Simulation summary

the Ga2AlB2As5(010) surface (Cm) (7.4-Å-thick slab) was studied in r2SCAN, where its theoretical smallest direct gap equals 1.130 eV.
The (100) surface of Sn5SSe4 (I4/mmm) (8.4 Å film) was studied in HISS, where its theoretical smallest direct gap equals 1.478 eV.
the CsMgBi(100) surface (P4/nmm) (12.5-Å-thick slab) was studied in BLYP+D3(BJ), where its theoretical smallest direct gap equals 0.607 eV.
the orthorhombic perovskite BiInO3(010) surface (Pna21) (5.6-Å-thick slab) was studied in HSEsol, where its theoretical smallest direct gap equals 3.996 eV.
Within HSE06, a two-dimensional structure of In2PbF4 (I4/mmm) (4-layer slab) is found to have a theoretical smallest direct gap of 2.310 eV.
Within MS0, the Mg3SnSe4(100) surface (I-42m) (12.3-Å-thick slab) is found to have a theoretical smallest direct gap of 0.452 eV.
Within PBEsol, the CaSnO3(100) surface (Pnma) (8.5-Å-thick slab) is found to have a theoretical smallest direct gap of 1.604 eV.
the Mg2SSe(110) surface (I-42d) (12.3-Å-thick slab) was studied in HSE06, where its theoretical smallest direct gap equals 3.957 eV.
A two-dimensional structure of Ga4TeSeS2 (Pm) (3-layer slab) was studied in GW (G₀W₀@r²SCAN), where its theoretical smallest direct gap equals 2.308 eV.
Within rSCAN, Ga2SSe2 (Cm) is found to have a theoretical smallest direct gap of 1.143 eV.
Within HSE06, the Ca5As4P4(010) surface (C2/m) (6.0-Å-thick slab) is found to have a theoretical smallest direct gap of 1.781 eV.
the Si4CGe3(11-20) surface (P3m1) (9.2-Å-thick slab) was studied in HSE06, where its theoretical smallest direct gap equals 0.911 eV.
Within HISS+SOC, the PbCd3S4(010) surface (Cm) (6.3-Å-thick slab) is found to have a theoretical smallest direct gap of 2.794 eV.
Within HSE06, the CsSbF4(100) surface (C2) (15.1-Å-thick slab) is found to have a theoretical smallest direct gap of 5.734 eV.
the BaYAgSe3(110) surface (Cmcm) (8.1-Å-thick slab) was studied in HSE06, where its theoretical smallest direct gap equals 2.842 eV.
The (001) surface of SiSn (Pnnm) (10.6 Å film, hydrogen-capped) was studied in HSEsol, where its theoretical smallest direct gap equals 1.713 eV.